Calculated properties

| compound | symmetry | method | result |
|---|---|---|---|
| HgCu₂SiSe₂Te₂ | Aem2, orthorhombic | HSE06 | median energy of the optical transitions 4.311 eV |
| ordered RhPSe₀.₅S₀.₅ | P2₁, monoclinic | PBEsol | median energy of the optical transitions 3.207 eV; energy of mixing from RhPSe and RhPS in the P213 structure 14.07 meV/atom |
| AgLi₅O₄ | C2/m, monoclinic | G0W0+BSE | median energy of the optical transitions 7.450 eV |
| NaHS | Pmc2₁, orthorhombic | r2SCAN | median energy of the optical transitions 8.244 eV |